compound, space group, case, method, remark, result
monoclinic HfO2, P21/c, "Ni on Hf's site, charge -1, spin 1/2, about C1 symmetry, nucleus: O with 1 Ni at 2.02 Å and 3 Hf at 2.16 to 2.26 Å, 2.02 Å from the atom with the most spin", HSE06, the ground state is unsure, isotropic ¹⁷O hyperfine coupling a -2.15 MHz; axial ¹⁷O hyperfine coupling b (A∥ = a + 2b) 5.67 MHz; quadrupole coupling eQVzz/h of ¹⁷O -3.84 MHz; field-gradient asymmetry η 0.20; net spin on the atom (in its Voronoi cell) -0.039 electrons; net p spin on the atom (in its PAW sphere) -0.034 electrons
alpha-quartz SiO2, P3221, "As on Si's site next to As on Si's site, charge +1, spin 1/2, about C1 symmetry, nucleus: O with 1 Si at 1.64 Å and 1 As at 1.72 Å, 1.72 Å from the atom with the most spin", PBEsol on HSE06 geometries, this charge is never the stable one, isotropic ¹⁷O hyperfine coupling a -83.9 MHz; axial ¹⁷O hyperfine coupling b (A∥ = a + 2b) -8.43 MHz; quadrupole coupling eQVzz/h of ¹⁷O -7.78 MHz; net spin on the atom (in its Voronoi cell) 0.053 electrons
α-Al2O3, R-3c, "F on O's site next to interstitial H, charge -1, spin 1/2, about C1 symmetry, nucleus: O with 4 Al at 1.84 to 2.13 Å, 2.13 Å from the atom with the most spin", r²SCAN on HSE06 geometries, this charge is never the stable one; in a test radical the isotropic part was over 25% off the all-electron value, isotropic ¹⁷O hyperfine coupling a -84.8 MHz; axial ¹⁷O hyperfine coupling b (A∥ = a + 2b) -6.14 MHz